First-principles data

Within r²SCAN, interstitial Cl (Cl_i) diffusion in zirconium disilicide (ZrSi2) (#63) (Cl substitutional on a Si site by kick-out in the ground state, highest saddle of [100] migration, Cl coordinated by 2 Zr + 8 Si, host Si atoms off their lattice sites) is found to have a nearest Cl–Zr separation of 2.56 Å, a nearest Cl–Si separation of 2.62 Å and a distance from Cl to the nearest ideal Si lattice site (vacant) of 1.14 Å.